## the reaction Ti(NH)Br4* → Ti(NH)Br3* + Br* on N/Ti-terminated TiN(100)
r2SCAN+rVV10//rev-vdW-DF2 results
remark: this method puts whole depositions too far uphill
energy of reaction with all species adsorbed separately: -0.99 eV